Computed values

formula	method	remark	electron barrier height [eV]	hole barrier height [eV]
Zn on O-terminated diamond(110)	r2SCAN with HSE06 band edges	this method failed its lab check	3.69	1.60
WC-type MoP(10$\bar{1}$0) contact to tetragonal ZrO$_2$(001)	r2SCAN+rVV10 with HSE06 band edges	this method failed a lab check: a barrier's change between two metals on one substrate	1.45	4.25